Computed values

r²SCAN run on rhombohedral Cd7ZnSe8S8 [R3] finished: binding energy of a hydrogen-like acceptor = 40.3 meV, orbital radius of a hydrogen-like acceptor = 11.7 Å, static permittivity that screens a point charge = 15.4
r²SCAN run on NaInSe2 [R-3m] finished: binding energy of a hydrogen-like acceptor = 82.27 meV, orbital radius of a hydrogen-like acceptor = 5.7 Å, binding energy of a hydrogen-like donor = 26.55 meV, orbital radius of a hydrogen-like donor = 17.3 Å, static permittivity that screens a point charge = 15.7
r²SCAN run on monoclinic TiO2 (titania) [P2_1/c] finished: binding energy of a hydrogen-like acceptor = 4.1 meV, orbital radius of a hydrogen-like acceptor = 10.9 Å, static permittivity that screens a point charge = 169.5
r²SCAN run on orthorhombic CdSeS [Pca2_1] finished: binding energy of a hydrogen-like acceptor = 47.4 meV, orbital radius of a hydrogen-like acceptor = 10.3 Å, binding energy of a hydrogen-like donor = 40.7 meV, orbital radius of a hydrogen-like donor = 12.4 Å, static permittivity that screens a point charge = 14.4
r²SCAN run on cubic ordered Mg0.25Zn0.75Se [P-43m] finished: binding energy of a hydrogen-like acceptor = 172.5 meV, orbital radius of a hydrogen-like acceptor = 4.9 Å, binding energy of a hydrogen-like donor = 28.2 meV, orbital radius of a hydrogen-like donor = 29.1 Å, static permittivity that screens a point charge = 8.8
r²SCAN run on SnGeO3 [R-3] finished: binding energy of a hydrogen-like acceptor = 136.2 meV, orbital radius of a hydrogen-like acceptor = 6.0 Å, binding energy of a hydrogen-like donor = 282.9 meV, orbital radius of a hydrogen-like donor = 3.0 Å, static permittivity that screens a point charge = 8.9
r²SCAN run on monoclinic Bi2Ge2O7 [C2/m] finished: binding energy of a hydrogen-like acceptor = 93.8 meV, orbital radius of a hydrogen-like acceptor = 4.2 Å, binding energy of a hydrogen-like donor = 29.5 meV, orbital radius of a hydrogen-like donor = 12.6 Å, static permittivity that screens a point charge = 19.4
r²SCAN run on LiY2CuSe4 [R3m] finished: binding energy of a hydrogen-like acceptor = 110.2 meV, orbital radius of a hydrogen-like acceptor = 4.1 Å, binding energy of a hydrogen-like donor = 57.7 meV, orbital radius of a hydrogen-like donor = 7.7 Å, static permittivity that screens a point charge = 16.0
r2SCAN+rVV10 run on monoclinic BaPbZr2S6 [P2_1/m] finished: binding energy of a hydrogen-like acceptor = 5.3 meV, orbital radius of a hydrogen-like acceptor = 19.7 Å, binding energy of a hydrogen-like donor = 1.9 meV, orbital radius of a hydrogen-like donor = 53.3 Å, static permittivity that screens a point charge = 67.6